Computed values

Q: What does r²SCAN shifted to the HSE06 gap give for KAcTiO$_4$ (P4/nmm, no. 129)?
A: The refractive index for 589 nm light polarised normal to the c axis is 2.02 and the refractive index along the c axis at 589 nm is 2.05.

Task: estimate the r2SCAN meta-GGA result for Ca$_2$ZnP$_2$ (P2$_1$/c, no. 14).
Answer: B/G ratio 1.85, longitudinal sound velocity v$_L$ 5.71 km s⁻¹, shear sound velocity 3.20 km s⁻¹, average sound velocity 3.56 km s⁻¹, T$_{Debye}$ 379 K and minimum lattice thermal conductivity κ$_{min}$ 0.86 W/(m K)